Task: estimate the PBEsol (partly with r²SCAN force constants) + T-matrix and Boltzmann transport result for an oxygen-for-antimony substitution (OSb) in zinc-blende AlSb (off-centre O configuration, q = +1, n_def = 1 × 10^20 cm^-3, phonon–electron scattering omitted) (remark: the same calculation in r2SCAN missed its lab check on dopants that give free carriers; the defect's scattering is probably a little low).
Answer: relative reduction in κph (300 K) 74 % and increase in inverse thermal conductivity at room temperature 68 m K/kW

Task: estimate the PBEsol (partly with r²SCAN force constants) + T-matrix and Boltzmann transport result for a gold-for-zinc substitution (AuZn) in wurtzite ZnO (P63mc) (defect charge +1, Au in a relaxed off-site position, scattering by free carriers excluded, 1e20 defects per cm³, mean over crystal directions) (remark: the same calculation in r2SCAN missed its lab check on dopants that give free carriers; the defect's scattering is probably a little low; sensitive to a small gap between the defect's levels).
Answer: relative reduction in κph (300 K) 45 % and increase in inverse thermal conductivity at room temperature 18 m K/kW